Simulation summary

diamond (C), H_i-As_C complex, minimum-energy configuration at every charge state by HSE06 -> hydrostatic strain-induced shift in formation energy for charge state q = 0 at ΔV/V = -1.5% 620 meV, hydrostatic strain-induced shift in formation energy for charge state q = 0 at ΔV/V = +1.5% -605 meV, E_f(ε) − E_f(0) for charge state q = 0, biaxial strain ε = -2% in the (001) plane, most favorable orientation 1463 meV, E_f(ε) − E_f(0) for charge state q = 0, biaxial strain ε = +2% in the (001) plane, most favorable orientation -1413 meV, formation enthalpy change of the defect in charge state 0 with uniaxial loading along [110] to -1% strain, preferred orientation 306 meV, formation enthalpy change of the defect in charge state 0 with uniaxial loading along [110] to +1% strain, preferred orientation -409 meV
Cl-covered IrAl(110) surface with Al/Ir termination (atomic Cl adlayer), surface cell area 1.02 nm² by rev-vdW-DF2 (remark: not checked against measurements) -> integral formation energy per adsorbate at 8.8 nm⁻², referred to gaseous Cl2 -1.77 eV, integral formation energy per adsorbate at 11.7 nm⁻², referred to gaseous Cl2 -1.41 eV
isolated slab with 8 metal-atom layers built from bulk non-polar Pbcn ZrO2 in the (011) orientation, 3 adsorbed H2O per face per 38 Å² surface unit cell, indices based on a 5.0 × 5.6 × 5.2 Å unit cell by one-shot HSE06 on r2SCAN+rVV10 orbitals and geometries (remark: not checked against measurements) -> energy of the uncleaved crystal above the bulk monoclinic phase (space group P21/c) 108.6 meV per cation
bare a-InGaZnO4 surface, O atom (in CHO2; bonded to C, and to In of the surface) of reacted HCOOH (split into CHO2 (on In and Zn) and H (on O)), 0.86 nm⁻² coverage by HSE06 ΔSCF on r2SCAN+rVV10 geometries (remark: not checked against measurements; one small patch, and a learned potential made the glass; other products may be lower) -> ΔE_B(O 1s) relative to C-bonded O in HCOOH gas -0.63 eV
Al0.25Ga0.75N coherently grown on (0001)-oriented GaN, N atom (bonded to 1 Al at 1.90 Å and 3 Ga at 1.92 to 1.99 Å; 2.3 Å from the defect's centre; 6.2 Å into the Al0.25Ga0.75N from the interface at the Ga face (0001) of GaN) at interstitial H (charge -1; 4.8 Å into the Al0.25Ga0.75N from the interface at the Ga face (0001) of GaN) in a stack by PBEsol ΔSCF on HSE06 geometries (remark: atoms' shifts narrowly missed their lab check; one small model of the interface; the alloy is an ordered stand-in; includes this model's interface dipole) -> N 1s binding energy shift referenced to the average in the interior of defect-free GaN -0.58 eV, ΔE_init(N 1s) relative to the mean binding energy inside defect-free GaN -0.65 eV, core-hole screening term in the nitrogen 1s photoemission shift from the mean line inside the GaN before the defect is introduced 0.07 eV
SiF + NH3 dissociation channel of the isolated SiF(NH3) molecule by r2SCAN-D4//ωB97X-D3(BJ) (remark: not checked against measurements) -> bond cleavage energy at 0 K 0.89 eV
the reaction SiHCl2* → SiCl2* + H* on Cu(111) by optB88-vdW//rev-vdW-DF2 (remark: not checked against measurements) -> ΔE_rxn (species adsorbed separately) -0.01 eV
clean α-Al2O3(0001) surface, etch step (*F)2(*O)3AlF → the surface without it + AlF3(g) (AlF3 leaving; once the site has reacted with 3 HF), 1.37 nm² surface cell by r2SCAN+rVV10 (remark: other bonds change too) -> zero-point correction to the reaction energy to the separated products -0.03 eV
transition state of the gas-phase protolysis RuCp2 + CH3OH → Ru(CH3O)Cp + CpH, singlet pathway by ωB97X-D3(BJ) -> magnitude of the imaginary wavenumber 1043 1/cm, Hirshfeld fragment charge (first reactant) 0.15 e
Ca-doped polar orthorhombic (Pca2_1) HfO2 with Ca on 3.12% of cation sites, compensating vacancies on 1.56% and uncompensated vacancies on 1.56% of the O sites, zero external stress, single Hf31CaO62 SQS cell, concerted ferroelectric switching by O migration across the cation layers via Pbcm by HSE06 on r2SCAN+rVV10 geometries (remark: not checked against measurements) -> polarization reversal barrier 194.2 meV per formula unit
ZrN (No. 225), solute Ni atoms, element-rich limits at μ_i = μ_i(pure element) or where a vacancy formation energy reaches zero, other compounds neglected by RPBE on r2SCAN geometries (remark: the same calculation in r2SCAN missed its lab check) -> equilibrium activation energy for diffusion by the Zr vacancy mechanism, relative to its most stable site (Zr-rich limit) 5.95 eV, equilibrium activation energy Q for diffusion via N vacancies in the Zr-rich limit, measured from its lowest-energy site 2.75 eV, equilibrium activation energy Q for diffusion via Zr vacancies in the N-rich limit, measured from its lowest-energy site 2.41 eV, equilibrium activation energy for diffusion by the N vacancy mechanism, relative to its most stable site (N-rich limit) 7.09 eV
Si, Cr_i-Al_Si complex, q = +1, S = 2, approx. Cs point group by DD-PBE0 on HSE06 geometries -> total aluminum spin population 0.01 electrons, total chromium spin population 3.42 electrons, total silicon spin population 0.57 electrons
amorphous SiO2 with 4.1 OH per nm², bis(cyclopentadienyl)dimethylhafnium adsorbed on a full inhibitor layer of acetic acid (bound by AcOH + OH* → C2H3O2* + H2O; 3.4 per nm²), less one molecule per cell,, 1.45 nm² cell by r2SCAN+rVV10 (remark: one patch of a glass that a learned potential made; the slab has a lower form) -> nearest-neighbour distance from the molecule's H to surface O 2.41 angstrom, precursor Hf height relative to the top of the undisturbed layer (highest heavy atom) 0.5 angstrom, net charge of the adsorbed molecule by Bader charge analysis 0.01 e
gas-phase reaction InF3(NMe3) → InF3 + NMe3 by a collision-limit estimate on r2SCAN-D4//PBE0-D3(BJ) (remark: not checked against measurements) -> upper-bound log10 k(p→∞) at 200 °C, with k in s⁻¹ 0.2, upper-bound log10 k(p→∞) at 300 °C, with k in s⁻¹ 3.4, upper-bound log10 k(p→∞) at 400 °C, with k in s⁻¹ 5.6
dual cation-doped m-ZrO2 (P21/c) with La on 12.5% and Ge on 6.25% of cation sites and charge-compensating vacancies on 3.12% of O sites, zero pressure, one Zr26La4Ge2O62 SQS by r2SCAN+rVV10 -> Z*(La), mean 4.33 e, Z*(Zr), mean 5.22 e, Z*(Ge), mean 4.26 e, Z*(O), mean -2.61 e
amorphous indium gallium zinc oxide with an atomic ratio of In:Ga:Zn = 1:2:1, Zn atom (bonded to 4 O at 1.94 to 2.02 Å), defect-free quenched configuration #3 by r²SCAN (remark: such values missed their lab check; a learned potential made the glass; the sign means little, as η is near 1) -> C_Q (e²qQ/h) of ⁶⁷Zn -15.7 MHz, quadrupole asymmetry parameter η 0.92
GaN (P63mc) with O on 6.25% of the N sites (2.7×10²¹ cm⁻³), periodic array of neutral dopants, at the undoped r2SCAN lattice by r²SCAN (remark: the same calculation in HSE06 missed its lab check) -> relative SOC correction to m_opt for the undoped host with rigid bands at the same electron concentration n 0.0 %
amorphous oxide of In and Ga in the atomic ratio 1:1, O atom (bonded to 1 In and 2 Ga; 3.44 Å from the defect) at interstitial H (charge -1; as a hydroxyl; nearest metals Ga at 2.5 Å, In at 2.7 Å, Ga at 2.8 Å, In at 3.1 Å and Ga at 3.3 Å) by HSE06 on r2SCAN geometries (remark: such values missed their lab check; a learned potential made the glass; it may ionize in a larger cell; metals trap two of the electrons, and in HSE06 such forms are almost never as stable as charge +1; includes a lasting rearrangement of the glass) -> ¹⁷O quadrupole coupling C_Q (eQV_zz/h) 5.03 MHz
Mo(C6H6)2 adsorbate on TiN(111) with a mixed O/O-H termination (2:1) that completely fills the next-layer N sites, coverage 1.08 × 10¹⁴ cm⁻², molecular state by vdW-DF2 (remark: not checked against measurements; an idealized termination) -> E_ad (negative values indicate attraction to the surface) -0.87 eV
Si-alloyed polar Pca2₁ HfO2 with Si on 6.25% of cation sites, ε_xx = ε_yy = +1% referred to the polar phase's (111) plane, this phase's own lowest-energy orientation, one SQS realization, Hf30Si2O64 by r2SCAN+rVV10 -> mean atomic charge of Si from Bader analysis 3.30 e, mean atomic charge of Hf from Bader analysis 2.73 e, mean atomic charge of O from Bader analysis -1.38 e
polar orthorhombic (Pca21) Hf0.5Zr0.5O2 with Ta on 6.25% of the cation sites and N on 3.12% of the anion sites, stress-free, one quasi-random Hf15Zr15Ta2O62N2 cell, uniform polarization reversal with the polar and spacer layers swapping roles by r2SCAN+rVV10 (remark: another path to the same state is lower) -> transition-state cell volume normalized per cation site 35.56 Å³, calculated band gap (at the transition state) 4.17 eV
Mo (No. 229), one helium atom captured by a single vacancy by PBEsol on rescaled r2SCAN geometries (remark: not checked against measurements) -> log₁₀ c_v for 50% He trapping at 100 °C (c_v in vacancies per host atom) -47.6, log₁₀ c_v for 50% He trapping at 400 °C (c_v in vacancies per host atom) -26.1, log₁₀ c_v for 50% He trapping at 800 °C (c_v in vacancies per host atom) -16.2
gaseous GeMe3F, name: fluorotrimethylgermane by ωB97X-D3(BJ) -> Ge Hirshfeld charge 0.48 e, sum of Hirshfeld atomic charges within each CH3 ligand -0.07 e, F Hirshfeld charge -0.28 e
SiGe (F-43m) with Sn on 0.926% of the Si sites (2.2×10²⁰ cm⁻³), ordered alloy, periodic array of neutral dopants, at the undoped r2SCAN lattice, no spin-orbit coupling by LAK on r2SCAN geometries (remark: not checked against measurements) -> shift of the valence band maximum on doping, referenced to the host atomic cores 0.011 eV, unfolded spectral weight of the valence band maximum 99 %, Sn share of the VB edge 1.1 %, shift of the conduction band minimum on doping, referenced to the host atomic cores 0.000 eV, Bloch spectral weight of the CB edge 100 %, fraction of the conduction band edge state on tin 0.6 %
β-Si3N4(0001) (6.0 NH2/nm², 6.0 NH/nm²), O atom (in CH2O; bonded to C, and to Si of the surface; accepting an H bond from N) of reacted HCHO (turned into CH4NO (with NH2 from the slab, on Si)), 0.67 nm⁻² coverage by r2SCAN on r2SCAN+rVV10 geometries (remark: other products may be lower) -> net Bader charge of the oxygen atom in the ground state -1.40 e, Bader charge of O with the core hole (hole charge included) -0.81 e, ΔN_Bader of the adsorbate (core-hole state minus ground state, overestimates charge transfer) 0.36
NbB2 (P6/mmm), Cu migration by the interstitial mechanism by HSE06 on r2SCAN geometries (remark: not checked against measurements; a hybrid on so coarse a k-mesh is unreliable in a metal) -> barrier to migration parallel to the (001) plane 2.93 eV
w-Al0.75Sc0.25N:Ga with Ga at 8.33% of cation sites, (0001)-oriented film at 0% biaxial strain, single Al32Sc12Ga4N48 special quasirandom structure by r²SCAN (remark: not checked against measurements) -> open-circuit LA velocity along c, v_L^D 9.09 km/s
IrSrP (No. 198), r2SCAN-relaxed structure by r2SCAN + Boltzmann transport with a constant mean free path (remark: this method missed its lab check) -> ordinary R_H (295 K, B → 0) 9.69 ×10⁻¹⁰ m³/C
SiO2 on Si0.75Ge0.25(110) strained to Si, Si dangling bond (backed by three Si, a centre of the Pb family) near the interface, 0.7 Å into the Si0.75Ge0.25 from interface 2, total charge +1, reaction: Si-H → bare Si + H in a nearby bond by HSE06 (remark: one path at one site in one model; may include a change elsewhere in the stack; this method missed its lab check) -> reverse barrier 0.68 eV
InP (F-43m) with 6.25% of the P atoms replaced by Si (1.2×10²¹ cm⁻³), ordered neutral dopants, r2SCAN+rVV10 lattice parameters of the pristine host, spin-orbit coupling neglected by TASK on r2SCAN geometries (remark: not checked against measurements) -> valence band edge shift due to doping (lowest split component) -0.663 eV, spectral weight carried by the lowest component of the split valence band maximum 11 %, doping-induced shift of the second-lowest sublevel of the split valence band edge 0.255 eV, second-lowest-sublevel spectral weight of the split valence band edge E_v 88 %
[Co(C2H8N2)(H2O)4]³⁺ complex in water, octahedral, singlet, ligand bound by 2 amine N; ligand, in any protonation state: ethylenediamine by ωB97M-V/SMD//B3LYP-D4 with no outer waters -> Wiberg index of the cobalt–amine nitrogen bond 0.52, min. Co–O(aqua) Wiberg bond order (WBO) 0.27, WBI_max(Co–OH₂) 0.34
the reaction CH3CH2OH* + O* → CH3CH2O* + OH* on W(110) by optB88-vdW//rev-vdW-DF2 (remark: not checked against measurements) -> ΔE_rxn (species adsorbed separately) -0.23 eV